{"formula": "InGaZnO4 quenched into the amorphous state at 3 K ps⁻¹", "case": "In atom (bonded to 5 O at 2.07 to 2.27 Å), non-defective cell, melt-quench realization 1", "xc": "HSE06 on r²SCAN geometries", "remark": "such values missed their lab check, which had only other elements; a learned potential made the glass", "quadrupole coupling C_Q of ¹¹⁵In [MHz]": 102}